First-principles data

At the DFT (LDA) level, Zr$_4$Si$_2$CN (space group P-3m1) shows a formation energy of -1.2 eV/atom.

According to r2SCAN+D3(BJ), InPS (space group C2/m) has a formation energy of -0.4 eV/atom.

According to MS-B86bl, IrRhIn$_4$ intermetallic (space group P4/mmm) has a formation energy of -0.2 eV/atom.

At the DFT (LDA) level, TaNb2W4Cu (space group R-3m) (remark: doubtful: it includes the strain energy of another functional's geometry) shows a formation energy of 0.1 eV/atom.